Crystal, Space group, Method, Isochoric thermal pressure coefficient γV at room temperature calculated with PBEsol [MPa/K]
Au2HfAl, Fm-3m, GGA-PBEsol, 5.86
MgAl3, Pm-3m, GGA-PBEsol, 4.10